Calculated properties

Crystal, Symmetry, Theory, Result
TaGe, P213, r2SCAN meta-GGA, square root of the per-axis mean-square displacement (MSD) of Ta at 0 K 0.028 Å; square root of the per-axis mean-square displacement (MSD) of Ge at 0 K 0.037 Å
orthorhombic SrGeOSe2, P212121, r2SCAN meta-GGA, square root of the per-axis mean-square displacement (MSD) of Sr at 0 K 0.049 Å; square root of the per-axis mean-square displacement (MSD) of Ge at 0 K 0.040 Å; square root of the per-axis mean-square displacement (MSD) of O at 0 K 0.059 Å; square root of the per-axis mean-square displacement (MSD) of Se at 0 K 0.048 Å